Simulation summary

compound & space group & functional & remark & heat of formation [eV atom⁻¹] \\
\hline
orthorhombic GaTi3C & Cmcm, No. 63 & DFT-LDA & doubtful: it includes the strain energy of another functional's geometry & -0.72 \\
AgRhS2 & R3m & r2SCAN meta-GGA & - & -0.43 \\
SrCuAgSnSSe3 & P1 & r2SCAN meta-GGA & - & -0.83 \\
monoclinic HfTeS4 & C2/m, No. 12 & r2SCAN+D3(BJ) & - & -0.94 \\
orthorhombic MoW2Zr2Ta & Amm2, No. 38 & HSE06 hybrid DFT & - & 0.14 \\
orthorhombic PtNiCo2Ca4N4 & Fmmm, No. 69 & OFR2 & - & -0.77 \\
orthorhombic Ba2Se2S & Cmc21, No. 36 & r2SCAN meta-GGA & - & -1.88 \\
rhombohedral ZnSnSe2 & R3m, No. 160 & vdW-DF2 & - & -0.49 \\
cubic GaPtW6 & Pm-3, No. 200 & DFT-LDA & - & -0.02 \\
monoclinic MnTe5 & P2/m, No. 10 & AM05 & - & 0.01 \\
orthorhombic Ni2AuAgSr2Si4 & C222, No. 21 & DFT-LDA & doubtful: it includes the strain energy of another functional's geometry & -0.47 \\
Au2ZnGeSe4 & I-4 & PET-OMAD-S+D3(BJ) (machine-learned potential) & - & -0.10 \\
CaAuZn2Pb & I4mm & r2SCAN meta-GGA & - & -0.37 \\
cubic InNaCs2H6 & Fm-3m, No. 225 & MS-PBEl & - & -0.11 \\
hexagonal Zn3GeAl & P63mc, No. 186 & HSE06 hybrid DFT & doubtful: it includes the strain energy of another functional's geometry & 0.14 \\
Sc2TiN & Immm & DFT (PBEsol) & - & -1.02 \\
tetragonal AgPd5Te & P4/mmm, No. 123 & HSE06 hybrid DFT & - & -0.33 \\
Ca2CuNi2 & Immm & r2SCAN meta-GGA & - & -0.10 \\
orthorhombic MoW2Ta3 & Cmmm, No. 65 & PET-OMat-S (machine-learned potential) & - & -0.14 \\
rhombohedral ordered In0.6Al0.4P & R3m, No. 160 & DFT (PBEsol) & - & -0.33 \\
orthorhombic PdCuSr2Cl8 & Fmmm, No. 69 & HSE06 hybrid DFT & not the ground state & -1.66 \\
tetragonal CuNiIr & I4mm, No. 107 & HSE06 hybrid DFT & - & 0.21 \\
hexagonal Zn3RhPt2Zr3 & P-62m, No. 189 & DFT (PBEsol) & - & -0.76 \\
La2InFeO6 & R-3 & MS-PBEl & not the ground state; doubtful: it includes the strain energy of another functional's geometry & -2.36 \\
cubic BiAgCaSr & F-43m, No. 216 & DFT-LDA & - & -0.65 \\
tetragonal AuLa2CaSr & P4/mmm, No. 123 & HSE06 hybrid DFT & - & -0.20 \\
tetragonal InTaZr2 & P4/mmm, No. 123 & HSE06 hybrid DFT & - & -0.17 \\
orthorhombic VNbSe5 & Pnma, No. 62 & DFT (PBEsol) & - & -0.27 \\
Na3EuBi2S6 & C2/m & HSE06 hybrid DFT & - & -1.08 \\
MgGa2S3Se & P1 & SOGGA & - & -0.84 \\
rhombohedral ordered Ga0.8Al0.2As & R3m, No. 160 & r2SCAN meta-GGA & - & -0.49 \\
LiScNiSn & F-43m & mBEEF & - & -0.69 \\